{"formula": "barium hexafluorohafnate (BaHfF6)", "sg": "Cmme, orthorhombic", "case": "neutral hafnium vacancy, Hf-rich", "xc": "r²SCAN", "change in net magnetisation [Bohr magnetons]": 0.0}